Si vacancy near the interface of SiO2 on the (1-100) face of 4H-SiC, 2.8 Å past interface 1 into 4H-SiC, position bonded to 4 carbon atoms
functional: TASK
remark: one site in one model; the defect moves or rebonds away from this site; the same calculation in HSE06 missed its lab check
ε(+2/+1) − E_VBM, 4H-SiC: 0.91 eV
ε(+1/-1) − E_VBM, 4H-SiC: 1.37 eV